First-principles data

crystal & space group & system & method & remark & result \\
\hline
BiSBr & - & sheet, +0.75% biaxial strain in its plane & HSEsol & - & electron affinity 5.12 eV \\
MgCdS$_2$ & R-3m & -0.8% uniaxial strain along [11-20] & GLLB-SC & doubtful & average electron effective mass 0.33 m₀ \\
SnO$_2$ & P6$_2$22 & - & rigid-ion Morse (force field) & - & E − E(Fddd) -12.22 meV per atom \\
hexagonal WN & P-6m2 & - & PW91+SOC & - & density of electronic states g(E) within roughly 0.2 eV on either side of the Fermi level 0.551 states/eV per atom; average band velocity magnitude at E$_F$ 6.388 10⁵ m/s \\